Calculated properties

compound; system; functional; remark; result
a free-standing (011) film of 8 cation layers cut from polar orthorhombic (Pca21) ZrO2; polar axis c, with 3 H2O taken up on each face and 1 × (H⁺ taken off on the positive face and H⁺ added on the negative face) per 38 Å² cell; r2SCAN+rVV10; not checked against measurements; "effective coordination number (ECoN) of cation layer 1 from the positive polar face 6.3; effective coordination number (ECoN) of cation layer 2 from the positive polar face 6.9; effective coordination number (ECoN) of cation layer 3 from the positive polar face 6.8; effective coordination number (ECoN) of cation layer 4 from the positive polar face 6.7; effective coordination number (ECoN) of cation layer 5 from the positive polar face 6.7; effective coordination number (ECoN) of cation layer 6 from the positive polar face 6.7"
a free-standing (001) film of 5 cation layers cut from monoclinic (P21/c) HfO2; bare; r2SCAN+rVV10; not checked against measurements; "effective coordination number in cation layer 1 from the surface, averaged over both faces 4.9; effective coordination number in cation layer 2 from the surface, averaged over both faces 6.3; effective coordination number in cation layer 3 from the surface, averaged over both faces 6.5"
a free-standing (001) film of 6 cation layers cut from tetragonal (P42/nmc) Hf0.5Zr0.5O2; indexed on a 3.6 × 3.6 × 5.2 Å cell, Hf and Zr in alternate planes, with 2 × (O added as a peroxide) on each face per 26 Å² cell; r2SCAN+rVV10; not checked against measurements; "effective coordination number in cation layer 1 from the surface, averaged over both faces 6.5; effective coordination number in cation layer 2 from the surface, averaged over both faces 6.2; effective coordination number in cation layer 3 from the surface, averaged over both faces 6.5"